DFT results

When a Fe_i center in Ge (charge q = 0, 2S = 2) is calculated with DFT (r2SCAN) (remark: sensitive to a small gap between the defect's levels), the force constant k of the Fe–Ge stretch (4 nearest Ge atoms) is 2.5 eV/Å² and the k_stretch(Fe–Ge) for the 5th–10th nearest Ge is 0.9 eV/Å².